DFT results

With r2SCAN, we obtain for AlBe$_2$CuS$_4$ (Pmn2$_1$) a ΔH$_f$ of -1.07 eV/atom. With r²SCAN+rVV10, we obtain for Cr$_2$Li$_2$O$_7$ (P$\bar{1}$) a ΔH$_f$ of -1.99 eV/atom. Calculations on CuGa7Ti8O28 (P1) with HSE06 yield a ΔH$_f$ of -2.45 eV/atom. Calculations on Mo$_6$LiNaK$_2$Se$_8$ (P$\bar{1}$) with r2SCAN yield a ΔH$_f$ of -0.88 eV/atom. Calculations on Al$_5$Ga$_4$Sb$_9$ (P3m1) with r²SCAN+rVV10 yield a ΔH$_f$ of -0.22 eV/atom. Calculations on NbTiGe$_4$ (F222) with r²SCAN+rVV10 yield a ΔH$_f$ of -0.39 eV/atom. Calculations on Ge$_2$Sb$_4$Te$_3$ (P$\bar{3}$m1) with r²SCAN+D4 yield a ΔH$_f$ of 0.01 eV/atom. Calculations on La$_2$B$_4$O$_9$ (P$\bar{1}$) with r2SCAN yield a ΔH$_f$ of -3.09 eV/atom. With r²SCAN+U, we obtain for VTiLa$_2$O$_6$ (P2$_1$/c) a ΔH$_f$ of -3.46 eV/atom. With r2SCAN, we obtain for MoK$_3$O$_5$ (R$\bar{3}$m) a ΔH$_f$ of -2.00 eV/atom. With r2SCAN, we obtain for Co$_2$SiP (P2$_1$/m) a ΔH$_f$ of -0.50 eV/atom. With r2SCAN, we obtain for PbHfO3 (R-3c) a ΔH$_f$ of -2.75 eV/atom. Calculations on CuTmBaS$_3$ (P2$_1$/m) with r2SCAN yield a ΔH$_f$ of -1.96 eV/atom. Calculations on CdAgBa$_3$S$_3$F$_3$ (Pmm2) with r2SCAN yield a ΔH$_f$ of -2.52 eV/atom. With r2SCAN, we obtain for Hf$_2$N$_2$Po (Immm) a ΔH$_f$ of -1.51 eV/atom. Calculations on TcNb$_7$Cu$_2$O$_{20}$F (Cm) with r2SCAN yield a ΔH$_f$ of -2.50 eV/atom. With r2SCAN, we obtain for Zn$_{19}$S$_{18}$ (P3m1) a ΔH$_f$ of -0.93 eV/atom. Calculations on Sn$_2$MnO$_5$ (Cc) with HSE06 yield a ΔH$_f$ of -1.71 eV/atom. With r2SCAN, we obtain for MgAc$_2$SiO$_6$ (Fm$\bar{3}$m) a ΔH$_f$ of -3.43 eV/atom. Calculations on CuNa$_2$SbSe$_4$ (I$\bar{4}$2m) with r²SCAN+rVV10 yield a ΔH$_f$ of -0.55 eV/atom. Calculations on tetragonal WSrO$_4$ with r2SCAN yield a ΔH$_f$ of -2.89 eV/atom. As measured, it has a formation enthalpy of -1621.3 kJ/mol (298 K). Calculations on Ag$_3$SiO$_4$ (P4/nmm) with r2SCAN yield a ΔH$_f$ of -1.18 eV/atom. With r²SCAN+rVV10, we obtain for KSc3O5 (C2/m) a ΔH$_f$ of -3.51 eV/atom. Calculations on AgBa$_2$AsSe (P6$_3$/mmc) with HSE06 yield a ΔH$_f$ of -1.47 eV/atom.